{"formula": "S3 Se1 Sn2", "sg": "Imm2", "case": "As replacing Se (AsSe), 1 in 4", "xc": "revPBE", "remark": "doubtful", "total magnetization of the cell [μB]": 0.333, "largest on-site spin moment [μB]": 0.133}
{"formula": "rhodium silicide Rh3Si2", "case": "film, in (0001) orientation,, about 10 Å thick, with Pt for the outermost Rh", "xc": "DFT-PBEsol", "density of states within about 0.2 eV of the Fermi energy [states/eV per atom]": 0.277}